Within DFT (r2SCAN), Mo substituting for Al at the Σ5 (310)[001] symmetric tilt grain boundary in θ-CuAl2 (areal solute density 1.1 atoms/nm²) (remark: not checked against measurements; may include another fault beside the boundary) is found to have a segregation energy from the same sort of site in bulk CuAl2 (negative if bound) at the most stable site of -0.56 eV.